intermetallic RhPtZn2 (P4/mmm) | r2SCAN meta-GGA (remark: metallic, and in good metals electrons carry most of the heat) | bulk modulus divided by modulus of rigidity: 2.62 | P-wave velocity V_P: 4.78 km/s | S-wave velocity V_S: 2.40 km/s | mean acoustic wave velocity: 2.70 km/s | Debye temperature (Θ_D): 336 K | minimum lattice thermal conductivity κ_min: 0.93 W/mK
LaCuTeSe (P21/c) | r2SCAN+rVV10 | bulk modulus divided by modulus of rigidity: 1.93 | P-wave velocity V_P: 3.90 km/s | S-wave velocity V_S: 2.16 km/s | mean acoustic wave velocity: 2.41 km/s | Debye temperature (Θ_D): 246 K | minimum lattice thermal conductivity κ_min: 0.54 W/mK
hcp metallic lead (P63/mmc) | r2SCAN meta-GGA (remark: metallic, and in good metals electrons carry most of the heat) | bulk modulus divided by modulus of rigidity: 4.25 | P-wave velocity V_P: 2.29 km/s | S-wave velocity V_S: 0.97 km/s | mean acoustic wave velocity: 1.10 km/s | Debye temperature (Θ_D): 104 K | minimum lattice thermal conductivity κ_min: 0.24 W/mK [experimental value: Pb (Fm-3m): longitudinal speed of sound = 2.047 km/s, transverse speed of sound = 700 m/s (293 K); Pb (phase not stated): Debye temperature = 88 K (14 to 573 K, calorimetric, mean value fitted over temperature range)]
intermetallic BaSrZn (P4/nmm) | r2SCAN+rVV10 (remark: metallic, and in good metals electrons carry most of the heat) | bulk modulus divided by modulus of rigidity: 1.53 | P-wave velocity V_P: 2.83 km/s | S-wave velocity V_S: 1.67 km/s | mean acoustic wave velocity: 1.85 km/s | Debye temperature (Θ_D): 162 K | minimum lattice thermal conductivity κ_min: 0.30 W/mK
thallium thulium selenide (TlTmSe2) (R-3m) | r2SCAN+rVV10 | bulk modulus divided by modulus of rigidity: 1.69 | P-wave velocity V_P: 3.29 km/s | S-wave velocity V_S: 1.89 km/s | mean acoustic wave velocity: 2.10 km/s | Debye temperature (Θ_D): 207 K | minimum lattice thermal conductivity κ_min: 0.43 W/mK
Mg(VO)2(PO4)2 (C2/m) | r2SCAN+U | bulk modulus divided by modulus of rigidity: 1.77 | P-wave velocity V_P: 6.38 km/s | S-wave velocity V_S: 3.62 km/s | mean acoustic wave velocity: 4.03 km/s | Debye temperature (Θ_D): 521 K | minimum lattice thermal conductivity κ_min: 1.4 W/mK
wurtzite boron nitride | r2SCAN meta-GGA | bulk modulus divided by modulus of rigidity: 0.97 | P-wave velocity V_P: 16.3 km/s | S-wave velocity V_S: 10.8 km/s | mean acoustic wave velocity: 11.8 km/s | Debye temperature (Θ_D): 1942 K | minimum lattice thermal conductivity κ_min: 6.5 W/mK [experimental value: longitudinal speed of sound = 16000 m/s, or 16 km/s (wurtzite, orientational average, inelastic X-ray scattering), transverse speed of sound = 11450 m/s (wurtzite, orientational average, inelastic X-ray scattering), Debye temperature = 1400 K (wurtzite, 300 K)]
IrPTe (P213) | r2SCAN meta-GGA | bulk modulus divided by modulus of rigidity: 1.48 | P-wave velocity V_P: 5.53 km/s | S-wave velocity V_S: 3.30 km/s | mean acoustic wave velocity: 3.65 km/s | Debye temperature (Θ_D): 410 K | minimum lattice thermal conductivity κ_min: 0.96 W/mK